DFT results

Q: What does r2SCAN+rVV10 give for the PbSb2Te4(0001) surface [R-3m]?
A: The semilocal ionization energy is 4.80 eV and the semilocal EA is 4.33 eV.

Task: estimate the r2SCAN+rVV10 result for the (11-1) surface of LaCO [C2/m].
Answer: semilocal ionization energy 5.74 eV and semilocal EA 2.46 eV